Simulation summary

Compound & Symmetry & System & Functional & Remark & Result \\
\hline
aluminum nitride & - & $\mathrm{Ni_{i}}$, charge state +1, 1 unpaired electron, free-carrier scattering neglected, directionally averaged & PBEsol (partly with r²SCAN force constants) + T-matrix and Boltzmann transport & the same calculation in r2SCAN missed its lab check on dopants that give free carriers; the defect's scattering is probably a little low; leaves out scattering by the defect's spin or reorientation; sensitive to a small gap between the defect's levels & defect concentration n$_{d}$ that lowers κ$_{L}$ by 10% at 300 K 2.5e+18 per cm³; defect concentration n$_{d}$ that lowers κ$_{L}$ by 50% at 300 K 3.9e+19 per cm³ \\
cassiterite (tin dioxide) & - & $\mathrm{Li_{i}}$, q = +1, w/o free-carrier scattering, directional avg. & HSE06 (partly with r²SCAN force constants) + T-matrix and Boltzmann transport & the same calculation in r2SCAN missed its lab check on dopants that give free carriers; the defect's scattering is probably a little low & defect concentration n$_{d}$ that lowers κ$_{L}$ by 10% at 300 K 6e+19 per cm³ \\
zinc-blende Ge$_{0.5}$Si$_{0.5}$ & - & $\mathrm{Rh_{Ge}}$, modeled as ordered, uncharged defect, 1 unpaired e⁻ & r²SCAN + T-matrix and Boltzmann transport & this method missed its lab check; leaves out scattering by the defect's spin or reorientation; rough, as its electronic state depends on the k-points; the real, disordered material conducts heat much less well & defect concentration n$_{d}$ that lowers κ$_{L}$ by 10% at 300 K 6e+17 per cm³; defect concentration n$_{d}$ that lowers κ$_{L}$ by 50% at 300 K 1.8e+19 per cm³ \\
MgO & Fm-3m & B on O's site, neutral, 3 unpaired electrons & HSE06 (partly with r²SCAN force constants) + T-matrix and Boltzmann transport & the same calculation in r2SCAN missed its lab check; leaves out scattering by the defect's spin or reorientation & defect concentration n$_{d}$ that lowers κ$_{L}$ by 10% at 300 K 6.2e+19 per cm³ \\
wurtzite ZnO & P63mc & Ba on Zn's site, neutral, averaged over directions & PBEsol (partly with r²SCAN force constants) + T-matrix and Boltzmann transport & the same calculation in r2SCAN missed its lab check; may not be converged in the phonon mesh & defect concentration n$_{d}$ that lowers κ$_{L}$ by 10% at 300 K 4.8e+18 per cm³; defect concentration n$_{d}$ that lowers κ$_{L}$ by 50% at 300 K 1.3e+20 per cm³ \\